orthorhombic AlGaS2Te [Cmc2_1]
functional: HSE06+D3(BJ)
remark: doubtful: the cell and its end members may not have kept one structure
mixing enthalpy with respect to Cmc21 GaAlS3 and Cmc21 GaAlTe3: 66.43 meV atom⁻¹